As1 Ca1 Li1 (P-62m) by r²SCAN+rVV10 => incompressibility 49 GPa
Ni3 O5 Si1 (C2/m) by r²SCAN+U => incompressibility 179 GPa
Ni5 Pt6 (P1) by r2SCAN meta-GGA => incompressibility 219 GPa
Co1 Ir1 Sc2 Si2 (Pmc2_1) by r2SCAN meta-GGA => incompressibility 142 GPa
As2 Br2 Cd2 Si1 (I-42d) by r²SCAN+rVV10 => incompressibility 37 GPa
Cs4ZnSe4 (P21/m) by r²SCAN+rVV10 => incompressibility 12 GPa
Ir1 Ni6 Pd1 (Fm-3m) by r2SCAN meta-GGA => incompressibility 207 GPa
La2SeS2 (Pnma) by r2SCAN meta-GGA => incompressibility 71 GPa
Co3 Ir2 Os1 (Amm2) by r2SCAN meta-GGA => incompressibility 281 GPa
Bi2 O15 Zr6 (P2_1) by r2SCAN meta-GGA => incompressibility 118 GPa
Al4 Ba1 Pt4 (P4/nmm) by r2SCAN meta-GGA => incompressibility 63 GPa
YbPdInGa (Pnma) by r2SCAN meta-GGA => incompressibility 82 GPa
ordered Mg0.75Zn0.25CoSn0.25Ge0.75 (P4/nmm) by r2SCAN meta-GGA => incompressibility 96 GPa
Ge1 Sb1 Sn1 Te1 Zr2 (P4mm) by r2SCAN meta-GGA => incompressibility 95 GPa
TiO2 (Cmcm) by r²SCAN+U => incompressibility 137 GPa [observed: TiO2 (tetragonal): bulk modulus 206 GPa (293 K, polycrystal average from single-crystal data)]
Cs2 Li6 Sb2 Te1 (R-3m) by r²SCAN+rVV10 => incompressibility 14 GPa